Calculations on MgSn5O6 in Cm with r2SCAN yield a hole effective mass (harmonic mean over directions) of 0.827 m₀.